First-principles data

According to HSEsol, the (110) facet of Ge4HfTi [C2/m, monoclinic] (11.8 Å film) has an electron work function of 4.40 eV. According to r²SCAN, the (11-20) facet of AlGa2Pd2 [P-3m1, trigonal] (8.4 Å film) has an electron work function of 4.74 eV. According to r²SCAN+rVV10+SOC, the (100) facet of RhSrZn [P4/nmm, tetragonal] (11.2 Å film) has an electron work function of 3.00 eV. According to LDA, the (100) surface of Cu8Se [I4/mmm] (7.8 Å film) (remark: doubtful: the cells may differ in a second way, such as a distortion that only some of them made, so their differences needn't come from the stated change) has an electron work function of 5.00 eV. According to HSE06, the (10-10) facet of Bi2Mg6Rh [P-62m, hexagonal] (21.1 Å film) has an electron work function of 3.77 eV. According to MS-PBEl, the (11-20) facet of HfNiP [P63/mmc, hexagonal] (3.7 Å film) has an electron work function of 4.00 eV. At the HSE06 level, the (11-20) facet of CuNi3 [R-3m, rhombohedral] (6.2 Å film) (remark: doubtful) shows an electron work function of 4.18 eV. At the HSE06 level, the (001) facet of Ni2Si4Ti3 [C2/m, monoclinic] (13.6 Å film) shows an electron work function of 3.87 eV. According to HSE06, a (100)-oriented film of RhSiTi (about 12 Å thick, with Nb for the outermost Ti) has an electron work function of 3.37 eV. At the HSE06 level, the (110) facet of Al2NbNi [P4/mmm, tetragonal] (10.1 Å film) shows an electron work function of 4.42 eV. According to HSE06, the (010) facet of Al4CaNi2Sc [Amm2, orthorhombic] (10.0 Å film) has an electron work function of 4.02 eV. According to AM05, the (010) facet of Cu2Ge3Sr3 [Cmcm, orthorhombic] (11.4 Å film) has an electron work function of 2.44 eV. According to HSE06, the (11-20) facet of CaGa2LaPd4 [P-6m2, hexagonal] (4.4 Å film) has an electron work function of 3.33 eV. At the r²SCAN level, the (110) facet of NbW [P4/nmm, tetragonal] (11.2 Å film) shows an electron work function of 3.85 eV. At the PBEsol level, the (100) surface of BaCoAuP [P4/nmm] (7.6 Å film) shows an electron work function of 3.33 eV. According to HSE06, a (110)-oriented film of AlNi2Ta (about 13 Å thick, with Co for the outermost Ni) has an electron work function of 4.52 eV.